First-principles data

Formula; Case; Method; Result
clean (0001) surface of ruthenium; "reaction Rh(acac)3 → C15H20O6Rh* + H* (by C-H scission; Rh(acac)3 = tris(acetylacetonato)rhodium), supercell area of 1.57 nm²"; r2SCAN+rVV10; "C-H distance at the transition state (a bond that the reaction breaks) 1.42 Å; lower bound on the transition state's imaginary frequency 766 cm-1; zero-point correction to the transition-state energy (relative to the separated reactants) -0.27 eV"
clean (111) surface of copper; "reaction Ru(acac)3 → C15H20O6Ru* + H* (by C-H scission; Ru(acac)3 = tris(acetylacetonato)ruthenium), supercell area of 1.48 nm²"; r2SCAN+rVV10; "C-H distance at the transition state (a bond that the reaction breaks) 1.59 Å; lower bound on the transition state's imaginary frequency 1043 cm-1"
pristine (100) surface of TiC; "reaction Ru(dmbd)(CO)3 → C9H9O3Ru* + H* (by C-H scission; Ru(dmbd)(CO)3 = tricarbonyl(2,3-dimethylbutadiene)ruthenium), supercell area of 1.21 nm²"; r2SCAN+rVV10; "C-H distance at the transition state (a bond that the reaction breaks) 1.56 Å; lower bound on the transition state's imaginary frequency 1100 cm-1"